Simulation summary

Compound; Space group; System; Method; Result
Ta2HfCaO8; P2; -1.6% strain applied along the [001] axis; GGA-PBE; "E(ε) − E(0) 1.989 meV/atom; tension-positive uniaxial stress -2.990 GPa"
Hf2SrBaO6; P4/mmm; (001) plane strained biaxially by -1%; PET-OMat-S+D3(BJ) (machine-learned potential); "E(ε) − E(0) 3.469 meV/atom; direction-averaged in-plane stress σ_ip (positive for tension) -4.019 GPa"